We ran PBEsol on HSE06 geometries on a Si vacancy with added 2 H (charge -2; 3.4 Å into the 4H-SiC from the interface at the Si face (0001) of 4H-SiC; nearest its centre are H at 0.8 Å, H at 0.8 Å and C at 1.9 Å) in a stack of SiO₂ on the basal planes of 4H-SiC (remark: atoms' shifts narrowly missed their lab check; one small model of the interface) and found that its defect-induced ΔEB(C 1s) (initial state, averaged over 2 atoms 1.9 Å from the defect center) is -1.23 eV, its defect-induced C 1s core-level binding-energy shift without final-state effects, for an individual atom 2.2 Å from the defect centre is -2.23 eV, its defect-induced C 1s core-level binding-energy shift without final-state effects, for an individual atom 2.4 Å from the defect centre is -2.47 eV, its defect-induced ΔEB(Si 2p) (initial state, one atom 2.9 Å from the defect center, lower of 2 distinct values there) is -0.86 eV, its average initial-state Si 2p BE shift due to the defect for the 3 atoms in the higher-valued of 2 groups 2.9 Å from its center is -0.79 eV and its defect-induced C 1s core-level binding-energy shift without final-state effects, for an individual atom 3.0 Å from the defect centre is -0.73 eV.